{"formula": "shorted Hf0.5Zr0.5O2 FeCAP (Pca21 phase, (001) orientation) with RuAl(110) on both sides", "case": "8 cation planes thick, ordered alloy, CsCl-type RuAl strained to fit the film, abrupt single-domain model, polarization counted from cubic fluorite, with 1/2 F added for each outermost cation at its top interface, polarized toward the top interface, at the interface that the polarization points toward", "xc": "r²SCAN+rVV10", "remark": "not checked against measurements", "maximum O–cation rumpling at the film's termination (positive for O outward) [Å]": 1.25}